Calculated properties

Within PBEsol + non-self-consistent spin-orbit coupling on rescaled r2SCAN geometries, a free-standing (112) slab, 2.35 nm thick, of Al₃Hf in I4/mmm (D0₂₂ structure, 10 atomic layers, 300 K, current along [111̄]) (remark: not checked against measurements) is found to have a ballistic conductance per width (Fermi level shifted by -0.2 eV) of 11.0 G₀/nm, a ballistic conductance per width (Fermi level shifted by -0.1 eV) of 10.4 G₀/nm, a ballistic conductance per width (Fermi level shifted by +0.1 eV) of 9.84 G₀/nm and a ballistic conductance per width (Fermi level shifted by +0.2 eV) of 8.99 G₀/nm.
Within HSE06 on r2SCAN geometries, an In atom (bonded to 5 O; 3.03 Å from the defect) at an O vacancy with one H 2.5 Å away (charge -1; as H on metal; the missing O was bonded to 3 In and 1 Ga; the metals nearest to the vacant site are Ga at 1.6 Å, In at 2.1 Å, In at 2.2 Å, In at 2.4 Å and In at 3.6 Å) in amorphous In-Ga-Zn oxide (In:Ga:Zn = 10:1:1) (remark: such values missed their lab check, which had only other elements; a learned potential made the glass; the structure isn't a minimum in HSE06; metals trap two of the electrons, and in HSE06 such forms are almost never as stable as charge +1) is found to have a quadrupole coupling C_Q of ¹¹⁵In of -216 MHz.
a Si dangling bond (backed by two Si and one Ge) with B in place of the Si near the interface of SiO2 on Si0.5Ge0.5(001) strained to Si (at a depth of 0.8 Å in the Si₀.₅Ge₀.₅ from interface 2) was studied in DFT (r2SCAN) (remark: one site in one model; the same calculation in HSE06 missed its lab check), where its transition level above valence band of Si0.5Ge0.5 (0/-1) equals 0.14 eV.
Within DFT (r2SCAN), a Ga atom (bonded to 4 O; 3.51 Å from the defect) at an O vacancy (charge +2; the missing O was bonded to 1 Ga and 3 Zn; nearest metals Zn at 2.1 Å, Zn at 2.3 Å, Ga at 2.9 Å, Zn at 2.9 Å and Zn at 3.4 Å) in amorphous phase of In-Ga-Zn-O with 1:1:2 cation stoichiometry (remark: not checked against measurements; a learned potential made the glass; without the cell's charged background, about 0.2 eV higher per unit of positive charge; with the core hole its sign may differ) is found to have an initial-state Ga 1s binding-energy shift (relative to its element's mean in the defect-free film) of -0.02 eV and an initial-state Ga 1s binding-energy shift (relative to the same atom without the defect) of 0.03 eV.
A recoiling Al atom in AlSb in F-43m (bonded to 4 Sb, 144-atom cell at 0 K, kicked along [-1 0.15 0.55], 46° from pointing at a bonded neighbour, on a line that passes 1.2 Å from the Sb atom 5.0 Å ahead, one trajectory after a recoil of 20.6 eV) was studied in r2SCAN molecular dynamics, where its time of the highest potential energy equals 228.4 fs, its distance of the struck atom from its site (at the highest potential energy) equals 3.67 Å, its closest Al-Al approach in the cell equals 2.01 Å, its closest Al-Sb approach in the cell equals 1.76 Å and its closest Sb-Sb approach in the cell equals 2.85 Å.
Within r2SCAN+rVV10, Si_Ge in free-standing puckered monolayer GeSe (remark: an unsure charge correction; such values missed their lab check) is found to have a transition level above valence band (+2/+1) of -0.61 eV, a transition level below conduction band (+2/+1) of 2.22 eV, a transition level relative to the vacuum level (+2/+1) of -5.60 eV, a transition level above valence band (0/-2) of 1.72 eV, a transition level below conduction band (0/-2) of -0.11 eV and a transition level relative to the vacuum level (0/-2) of -3.27 eV.
A Zr atom (bonded to 4 Cl, and to Ge of the surface) of intact adsorbed ZrCl4 on bare Ge(100) in the p(2×2) buckled-dimer reconstruction (surface coverage 0.78 nm⁻²) was studied in r2SCAN ΔSCF on r2SCAN+rVV10 geometries (remark: its lab check passed, but had no case like this; its calibration, in a metal, may not carry over; less sure, as electrons probably drifted into a level that the hole pulls down; less sure for a transition metal in a compound), where its core-level Zr 3d5/2 binding energy (from the vacuum level of the adsorbate-free surface, calibrated to one measured line) equals 186.22 eV.
Within DFT-PBEsol, Fe_4 on clean RuO₂(110) (non-reacted adsorption configuration) (remark: the same calculation in r2SCAN+rVV10 missed its lab check; the slab's magnetism may be an artefact) is found to have an energy of the heaped or upright form less the flat-lying form of 0.77 eV.